We ran GGA-PBEsol on FeCo$_{4}$Pd$_{3}$B$_{8}$ (space group P1) and found that its volume is 8.5 Å³/atom.
When Ta$_{4}$CrMn (space group Amm2) is calculated with GGA-PBEsol, the volume is 15.3 Å³/atom.
When Ba2RaAl3Si3H3 (space group R3) is calculated with HSE06, the volume is 21.4 Å³/atom.
We ran r²SCAN on Al$_{5}$GaPAs$_{2}$Sb$_{3}$ (space group Cm) and found that its volume is 25.5 Å³/atom.